PbSnS₂ (space group P2₁/m, #11)
functional: r²SCAN+rVV10
density ρ: 6.39 g/cm3
signed distance to the hull of all other phases (positive above): 15 meV per atom
E_coh: 3.76 eV/atom
observed: PbSnS2 (teallite, Pnma): density = 6.36 g/cm³

La₂Ni₂Rh (space group Immm, #71)
functional: DFT (r2SCAN)
density ρ: 8.46 g/cm3
signed distance to the hull of all other phases (positive above): 51 meV per atom
E_coh: 4.96 eV/atom
Fermi-level density of states: 0.85 per eV per atom

Ti₂AlC MAX phase (space group P6₃/mmc, #194), neutral vacant aluminum site (Va_Al), under aluminum-rich conditions
functional: DFT (r2SCAN)
defect formation enthalpy ΔH_f: 3.04 eV

YCd₃ (space group Cmcm, #63)
functional: DFT (PBEsol)
shear modulus of elasticity: 26 GPa
modulus of elasticity in tension: 68 GPa

Na₂MgGeO₄ (space group Pc, #7)
functional: hybrid DFT (HSE06)
V/N: 13.4 Å^3/atom

Tm₃Mg₂Al (space group Cmmm, #65), (010) face
functional: DFT (r2SCAN)
work function: 3.84 eV

Rb3AuSn4 (space group Pmmn)
functional: DFT (r2SCAN)
incompressibility: 16 GPa

BeSnSb₂ (space group I4̄2d, #122)
functional: HSE06+D3
net spin moment: 0.00 Bohr magnetons per atom

Mg₂Zn₇ (space group R3̄m, #166), (0001) face
functional: DFT (r2SCAN)
remark: perhaps lowered by a distortion
surface energy per unit area: 0.90 J m⁻²

YHf2B6 (space group P6/mmm), (10-12) surface
functional: DFT (r2SCAN)
surface energy per unit area: 2.98 J m⁻²

SmZrF₇ (space group P2₁, #4)
functional: DFT (r2SCAN)
remark: 4f levels left out
calculated bandgap energy: 6.92 eV

Li₂HgSnTe₄ (space group I4̄2m, #121), (101) face
functional: r²SCAN+rVV10
surface energy per unit area: 0.32 J m⁻²

Ga₂GeSe (space group I4̄2d, #122)
functional: DFT (r2SCAN)
density ρ: 5.08 g/cm3
signed distance to the hull of all other phases (positive above): -8 meV per atom
E_coh: 3.37 eV/atom

Ca₃SbBr₃ (space group Pm3̄m, #221)
functional: r²SCAN+rVV10
enthalpy of formation: -1.94 eV/atom

Y₃PtO (space group Cmcm, #63), (041) face
functional: r²SCAN+rVV10
surface energy per unit area: 1.28 J m⁻²

Nb3N (space group Pnma), (100) surface
functional: DFT (r2SCAN)
surface energy per unit area: 2.43 J m⁻²